## CuMg9O10 (C2/m)
r2SCAN and HSE06 results
remark: has imaginary modes
electronic dielectric constant: 3.19
refractive index n: 1.78
birefringence magnitude: 0.029
below-gap reflectance: 0.079
electronic dipole polarizability: 18.7 Å³ per formula unit
maximum polar-mode LO frequency ω$_{LO}$: 724 cm-1

## MgTe$_2$O$_5$ (Pbcn)
DFT (r2SCAN) results
electronic dielectric constant: 4.15
ionic dielectric constant: 10.5
refractive index n: 2.04
birefringence magnitude: 0.131
below-gap reflectance: 0.117
electronic dipole polarizability: 14.3 Å³ per formula unit